BaGa4Te7 [#31] was studied in r2SCAN+rVV10, where its band centre from the valence band top (filled shells, Te 5s) equals -10.72 eV, its electrons per atom (filled shells, Te 5p) equals 4.4 and its band centre from the valence band top (filled shells, Te 5p) equals -2.22 eV.
Within r2SCAN, AgCrZrSe4 [Imma] is found to have a band centre from the valence band top (filled shells, Se 4p) of -2.97 eV.
Within r2SCAN, MnPaSeS2 [#11] is found to have a band centre from the valence band top (filled shells, Se 4p) of -3.49 eV, an electrons per atom (filled shells, S 3p) of 4.6 and a band centre from the valence band top (filled shells, S 3p) of -4.02 eV.
Within r2SCAN+rVV10, CsLa2AgS4 [Cmcm] is found to have a band centre from the valence band top (filled shells, La 4f) of -1.28 eV, an electrons per atom (filled shells, S 3p) of 4.9 and a band centre from the valence band top (filled shells, S 3p) of -1.91 eV.
Within r2SCAN+rVV10, SrLaAuTe3 [#11] is found to have a band centre from the valence band top (filled shells, Te 5s) of -10.89 eV, an electrons per atom (filled shells, Te 5p) of 4.8 and a band centre from the valence band top (filled shells, Te 5p) of -2.34 eV.
RbAc2CuS4 [#63] was studied in r2SCAN+rVV10, where its band centre from the valence band top (filled shells, Ac 5f) equals -2.73 eV, its electrons per atom (filled shells, S 3p) equals 4.8 and its band centre from the valence band top (filled shells, S 3p) equals -2.40 eV.
Ga5As2PS3 [#25] was studied in r2SCAN, where its band centre from the valence band top (filled shells, As 4p) equals -2.87 eV, its electrons per atom (filled shells, P 3p) equals 3.7, its band centre from the valence band top (filled shells, P 3p) equals -3.25 eV, its electrons per atom (filled shells, S 3p) equals 4.6 and its band centre from the valence band top (filled shells, S 3p) equals -2.83 eV.
MoSe6ICl6 [#2] was studied in r2SCAN+U+rVV10, where its band centre from the valence band top (filled shells, Cl 3p) equals -2.64 eV.
Within r2SCAN+rVV10, K2Cu2HfTe4 [#21] is found to have a band centre from the valence band top (filled shells, Te 5s) of -11.04 eV, an electrons per atom (filled shells, Te 5p) of 4.7 and a band centre from the valence band top (filled shells, Te 5p) of -2.58 eV.
Within r2SCAN+rVV10, Rb2Sn2S5 [C2/c] is found to have a band centre from the valence band top (filled shells, S 3p) of -1.63 eV.
Within r2SCAN+rVV10, ordered W0.25Mo0.75Se0.5S1.5 [#156] is found to have a band centre from the valence band top (filled shells, S 3p) of -4.09 eV.
Within r2SCAN+U+rVV10, GdCrBr6 [#5] is found to have a band centre from the valence band top (filled shells, Br 4p) of -1.58 eV.
Tl2SmDyS4 [#10] was studied in r2SCAN+rVV10, where its band centre from the valence band top (filled shells, S 3p) equals -2.56 eV.
Within r2SCAN+rVV10, RbBaTaS4 [#11] is found to have a band centre from the valence band top (filled shells, S 3p) of -1.51 eV.
Rb3Sr2USe6 [#12] was studied in r2SCAN+rVV10, where its band centre from the valence band top (filled shells, Se 4p) equals -1.23 eV.
Within r2SCAN, LiCuZrSeS2 [#63] is found to have a band centre from the valence band top (filled shells, S 3p) of -3.69 eV.